{"formula": "Rh interstitial in a-Ta₃₆Si₁₄N₅₀", "case": "relaxed from the largest voids, site-averaged", "xc": "RPBE on r²SCAN geometries", "remark": "the same calculation in r2SCAN missed its lab check; a learned potential made the glass; the glass settled further at some sites; an estimate, as the glass settled further at some sites; single hops understate the barrier to diffusion", "solution energy at the saddle point of the lowest-barrier hop, relative to bulk Rh [eV]": 1.39}